We ran r2SCAN on YScCu (Pnma) and found that its electronic density of states at the Fermi level N(E$_F$) is 0.66 per eV per atom. We ran r2SCAN+rVV10 on BaAlCl$_5$ (C2/c) and found that its average QTAIM charge of Ba is 1.65 e, its average QTAIM charge of Al is 2.46 e and its average QTAIM charge of Cl is -0.82 e. We ran r2SCAN+rVV10 on CaMgSn$_2$Se$_4$ (P2/m) and found that its ΔE(VB1–VB2) is 1.26 eV. We ran r2SCAN on Au7In2Ga2 (C2/m) and found that its color coordinate L* is 88, its CIELAB red-green coordinate a* is 1, its b* (CIELAB color) is 0.00 and its CIE 1976 a,b chroma is 1.